{"compound": "the reaction cyclo[CCCH(O)CHCHCH]* → CCHCHCHCH(C)O* on Ru(10-11)", "method": "harmonic transition-state theory on optB88-vdW//rev-vdW-DF2", "remark": "the same calculation in rev-vdW-DF2 missed its lab check on barriers", "log10 of the forward rate constant in s⁻¹ (200 °C)": 2.9, "log10 of the forward rate constant in s⁻¹ (300 °C)": 4.7, "log10 of the forward rate constant in s⁻¹ (400 °C)": 6.0, "log10 of the backward rate constant in s⁻¹ (300 °C)": 2.6}
{"compound": "bare (110) face of tungsten", "system": "Mo(CO)6 adsorbed on a full inhibitor layer of (dimethylamino)trimethylsilane (bound by SiMe3(NMe2) → SiC5H14N* + ½ H2; 2.0 per nm²), lateral cell area 1.48 nm², under 10 Pa of gas", "method": "transition-state theory on rev-vdW-DF2//r2SCAN+rVV10", "remark": "not checked against measurements; it binds more strongly between the inhibitors; with estimated vibrations", "log10 of the equilibrium fractional coverage by the intact molecule, ignoring reactions (250 °C)": -9.8}
{"compound": "gas-phase dissociation C6H5I⁺ → Ph + I⁺", "system": "parent molecule: iodobenzene", "method": "ωB97M-V//ωB97X-D3(BJ)", "remark": "not checked against measurements", "dissociation energy at 0 K [eV]": 4.51}
{"compound": "dissociation of Ta(NH)F* into TaNF* and H* on N-terminated ε-TaN(10-11)", "method": "harmonic transition-state theory on RPBE//rev-vdW-DF2", "log10 of the forward rate constant in s⁻¹ (200 °C)": 4.8, "log10 of the forward rate constant in s⁻¹ (300 °C)": 6.2, "log10 of the forward rate constant in s⁻¹ (400 °C)": 7.2, "log10 of the backward rate constant in s⁻¹ (300 °C, per site at unit coverages)": 0.5}
{"compound": "w-AlN", "system": "pair made of beryllium replacing aluminum and the aluminum vacancy, spin magnetic moments of 2 and 1 μB in charge states +2 and +1, respectively", "method": "DD-r2SCAN", "remark": "the same atoms are lower as another defect; such barriers missed their lab check, and real ones can be far lower", "classical capture barrier from the configuration-coordinate curves (hole capture at charge +1) [eV]": 0.11, "Marcus capture barrier (hole capture at charge +1) [eV]": 0.11}
{"compound": "In-Ga-Zn oxide (amorphous, 4:1:1 metal atomic ratio)", "system": "O atom (bonded to 3 In and 1 Zn at 2.11 to 2.19 Å), melt-quench model no. 1, without defects", "method": "HSE06 on r2SCAN geometries", "remark": "such values missed their lab check; a learned potential made the glass; the sign means little, as η is near 1", "quadrupole coupling C_Q of ¹⁷O [MHz]": -1.92}
{"compound": "aqueous conversion of [Bi(C4H4O6)(H2O)5]⁺ (distorted pentagonal bipyramidal, singlet, ligand bound by 1 alcohol O and 1 carboxyl O, protonated at alcohol O and carboxyl O) to [Bi(C4H4O6)(H2O)4]⁺ (octahedral, singlet, ligand bound by 1 alcohol O and 1 carboxyl O, protonated at alcohol O and carboxyl O)", "system": "balanced by liquid water; ligand, in any protonation state: L-tartrate", "method": "ωB97M-V/SMD//B3LYP-D4 with no outer waters", "remark": "not checked against measurements", "standard Gibbs energy change at 25 °C [kJ/mol]": -0.3}
{"compound": "HfZrO4", "space_group": "Pc", "system": "C on O's site next to a vacancy of O, polar orthorhombic phase, Hf and Zr in alternate (001) planes, charge +1, spin 1/2, on the O site with 2 Hf and 2 Zr at a mean 2.19 Å and the O site with 2 Hf and 2 Zr at a mean 2.19 Å, about C1 symmetry", "method": "PBEsol on HSE06 geometries", "remark": "this charge is never the stable one", "net spin on all the C atoms [electrons]": 0.63, "net spin on all the Hf atoms [electrons]": 0.03, "net spin on all the O atoms [electrons]": 0.25, "net spin on all the Zr atoms [electrons]": 0.09}
{"compound": "InGaZnO4", "space_group": "P2/m, monoclinic", "system": "pair made of a zinc-on-gallium antisite defect and the oxygen vacancy, Ga and Zn ordered in rows, charge +1, on the O site with 2 Ga at 1.88 to 2.15 Å and 2 Zn at 1.97 Å, atom: Zn with 4 O at 1.94 to 2.08 Å, part of the defect", "method": "PBEsol ΔSCF on r2SCAN geometries", "remark": "such values missed their lab check, which had only other elements", "core-level Zn 2p binding-energy shift (relative to the perfect crystal) [eV]": 0.74}
{"compound": "dissociative electron attachment to gas-phase SiH3Br yielding SiH2Br⁻ + H", "method": "CCSD(T)//ωB97X-D3(BJ)", "remark": "not checked against measurements", "thermochemical threshold energy at 0 K [eV]": 1.86}
{"compound": "tetragonal perovskite BaTiO3", "system": "tantalum at an interstitial site", "method": "DFT-r2SCAN", "remark": "the perfect host is probably unstable at 0 K; the guest may have taken a host atom's site; this charge state isn't settled", "Bader charge of the Ta atom (defect charge +5) [e]": 2.93, "Bader charge of the Ta atom (defect charge +4) [e]": 2.97}
{"compound": "clean In0.5Ga0.5As(001)-(2×4)β2", "system": "reaction 2 As (top layer) → As2(g) + a dimer vacancy (desorption of a group V dimer) at the two atoms of one dimer (bare As and bare As), first-layer dimer, supercell area 2.75 nm²", "method": "r2SCAN+rVV10", "remark": "not checked against measurements; for the first to leave a perfect terrace; one random arrangement of the alloy", "reaction energy (to the separated products) [eV]": 3.32}
{"compound": "hydroxylated wurtzite ZnO(0001) (5.6 bridging OH/nm²) following adsorption of 3.7 HCl/nm²", "system": "periodic surface cell, 1.08 nm² in area", "method": "rev-vdW-DF2//r2SCAN+rVV10", "remark": "a rebuilt layer, which a real surface needn't reach; the polar slab has an unscreened field", "shift of the vacuum level from the unmodified surface (against the potential deep in the slab) [eV]": 2.19}
{"compound": "aqueous cleavage of the Si-O bond of C6H18O3Si3 (SMILES C[Si]1(C)O[Si](C)(C)[O:2][Si:1](C)(C)O1, between its mapped atoms) by water", "system": "+3 explicit H2O, pure H2O, associative, not the lowest path found", "method": "r2SCAN-D4/SMD//B3LYP-D4", "remark": "this method missed its lab check", "Gibbs energy barrier at 25 °C (largest rise from the reactants or any minimum reached first) [kJ/mol]": 136.4}
{"compound": "amorphous Ga2O3", "system": "O atom (bonded to 3 Ga; 3.95 Å from the defect) (the higher in coupling of 2 such) at an O vacancy holding one H (charge +1; as H on metal; the missing O was bonded to 4 Ga; nearest metals Ga at 1.8 Å, Ga at 2.1 Å, Ga at 2.2 Å, Ga at 2.3 Å and Ga at 3.4 Å)", "method": "HSE06 on r2SCAN geometries", "remark": "such values missed their lab check; a learned potential made the glass", "quadrupole coupling C_Q of ¹⁷O [MHz]": 6.25}
{"compound": "MoCl5(ads) → MoCl4(ads) + Cl(ads) on Mo(110) at a H precoverage of 10.7 nm⁻²", "system": "slab area 1.12 × 10⁻¹⁴ cm² per cell", "method": "rev-vdW-DF2", "remark": "this method missed its lab check on clean surfaces' barriers; the layer rearranges into a higher form than its reference, and a lower one may exist; an adsorbed state may be short-lived; it may split as it lands; a ligand has nearly left the adsorbed molecule; the saddle has no imaginary mode on a rigid slab", "activation barrier from the adsorbed reactant [eV]": 0.03}
{"compound": "antiferrodistortive SrTiO3", "system": "titanium vacancy, charge -1, spin 1/2, about C1 symmetry, nucleus: Sr with 12 O at 2.49 to 2.90 Å, 2.49 Å from the atom with the most spin", "method": "PBEsol on HSE06 geometries", "remark": "this charge is never the stable one; the state is in doubt; some of the distortion may be the host's own; the isotropic part lacks core polarization", "isotropic ⁸⁷Sr hyperfine coupling a [MHz]": -0.25, "axial ⁸⁷Sr hyperfine coupling b (A∥ = a + 2b) [MHz]": -0.38}
{"compound": "normal-density SiO2 continuous random network generated by bond switching", "system": "one H2O molecule, bottleneck geometry for a single cell: centre to nearest atom of the empty glass 2.4 Å, ring composition 8 Si and 8 O, shortest guest–glass separation H···O 1.85 Å", "method": "rev-vdW-DF2 on r2SCAN+rVV10 geometries", "remark": "not checked against measurements; the glass is a bond-switching model", "barrier to permeation (highest point of the easiest path through the glass, relative to the free gas) [eV]": 0.12, "barrier to diffusion (highest point of the easiest path through the glass, relative to the lowest site) [eV]": 0.59}
{"compound": "SiCl4 adsorbed on a bare RuAl(110) slab", "system": "undissociated, 1.00 molecules/nm²", "method": "r2SCAN+rVV10", "remark": "at best metastable, as a reacted form is lower in r2SCAN+rVV10", "deformation energy of the surface [eV]": 0.07, "deformation energy of the adsorbate [eV]": 0.02, "interaction energy of the deformed adsorbate and surface [eV]": -0.96, "nonlocal dispersion term of the adsorption energy [eV]": -0.45, "zero-point energy change on adsorption [eV]": 0.01, "highest harmonic wavenumber of the adsorbate [cm-1]": 616}
{"compound": "TiSi", "space_group": "Pnma, orthorhombic", "system": "interstitial nitrogen diffusion, rate-limiting transition state for 3D diffusion, N with 1 Si and 3 Ti neighbors", "method": "DFT-r2SCAN", "remark": "rough, from a coarse k-mesh", "relaxation volume [Å³]": 10.9}
{"compound": "Cu_4/1T-SnS2 (monolayer)", "system": "unreacted with the surface", "method": "rev-vdW-DF2", "remark": "the same calculation in r2SCAN+rVV10 missed its lab check; rests on an intact structure that is metastable against reacting with the surface; the flat form isn't level", "energy of the heaped or upright form less the flat-lying form [eV]": 0.02}
{"compound": "bare monoclinic HfO2(001)", "system": "Si atom (in SiH3; bonded to 3 H, and to O of the surface) of reacted SiH4 (split into SiH3 (on Hf and O) and H (on Hf)), coverage 0.95 per nm²", "method": "PBEsol ΔSCF on r2SCAN+rVV10 geometries", "remark": "not checked against measurements; the surface is metastable, as it has a lower form; other products may be lower", "core-level Si 2p3/2 binding-energy shift (relative to Si bonded to 4 H in gaseous SiH4) [eV]": 0.32}
{"compound": "Cu on Mo's site in free-standing monolayer 2H-MoTe2", "method": "DFT-HSE06", "remark": "such sites, shapes and spins missed their lab check", "distance from the Cu atom to its nearest neighbour, Te (charge +2) [Å]": 2.62, "Bader charge of the Cu atom (charge +2) [e]": 0.08, "distance from the Cu atom to its nearest neighbour, Te (charge +1) [Å]": 2.54, "Bader charge of the Cu atom (charge +1) [e]": 0.15, "distance from the Cu atom to its nearest neighbour, Te (charge 0) [Å]": 2.52, "Bader charge of the Cu atom (charge 0) [e]": 0.13}
{"compound": "amorphous In-Ga-Zn oxide (In:Ga:Zn = 2:1:3)", "system": "O atom (bonded to 1 In and 2 Ga; 3.24 Å from the defect) at interstitial H (charge -1; as H on metal; nearest metals In at 1.7 Å, Ga at 2.6 Å, Zn at 2.7 Å, Ga at 2.8 Å and Zn at 3.1 Å)", "method": "HSE06 on r2SCAN geometries", "remark": "such values missed their lab check; a learned potential made the glass; usually not the lowest form at this charge; includes a lasting rearrangement of the glass", "quadrupole coupling C_Q of ¹⁷O [MHz]": 4.79}